DFT (PBEsol) gives monoclinic La$_{3}$Tl$_{3}$S$_{3}$TeSe$_{2}$ in #8 ([100]–[010] shear strain: +1.8%) a static ε$_{r}$ of 21.4.
DFT (PBEsol) gives trigonal Cs$_{3}$FI$_{2}$ in #164 a static ε$_{r}$ of 9.5.
r2SCAN+D3(BJ) gives CsCuC2 in P42/mmc (+1.5% uniaxial strain along [110]) a static ε$_{r}$ of 6.8.
DFT (PBEsol) predicts that Sc6InGaN8 in R3m (remark: doubtful) has a static ε$_{r}$ of 49.6.
r2SCAN+D4 predicts that trigonal BaLuO$_{6}$I in #149 has a static ε$_{r}$ of 10.3.
DFT (PBEsol) gives rhombohedral SrNiF$_{6}$ in #166 ((11$\bar{2}$0) in-plane biaxial strain of -4.5%, no out-of-plane cell relaxation) a static ε$_{r}$ of 8.6.
DFT (PBEsol) predicts that monoclinic FrGaS$_{2}$ in #15 has a static ε$_{r}$ of 8.8.
DFT (PBEsol) gives monoclinic KAlSe$_{2}$ in #5 a static ε$_{r}$ of 8.3.
DFT (PBEsol) predicts that monoclinic Ta$_{2}$O$_{5}$ in #12 (remark: doubtful: a label or description may not fit the structure that was computed) has a static ε$_{r}$ of 16.4. In the lab, Ta2O5 (phase not stated) shows a static permittivity of 26.
DFT (PBEsol) gives CaPbCdO2I2 in Cm a static ε$_{r}$ of 16.3.
DFT (r2SCAN) gives rhombohedral ordered KRbSe$_{0.5}$Te$_{0.5}$ in #160 a static ε$_{r}$ of 5.8.
DFT (PBEsol) gives Al3GaS3Se3 in R3 (remark: doubtful) a static ε$_{r}$ of 19.4.
DFT (r2SCAN) gives triclinic ordered RbGaBr$_{2.5}$Cl$_{0.5}$ in #1 a static ε$_{r}$ of 5.7.
DFT (PBEsol) gives rhombohedral Na$_{2}$SnTeO$_{6}$ in #146 a static ε$_{r}$ of 8.1.
DFT (r2SCAN) predicts that rhombohedral Ba$_{2}$BiTaO$_{6}$ (remark: doubtful: two programs disagree under PBEsol) has a static ε$_{r}$ of 115.2.
DFT (PBEsol) predicts that cubic CsBH$_{4}$ in #216 has a static ε$_{r}$ of 5.0.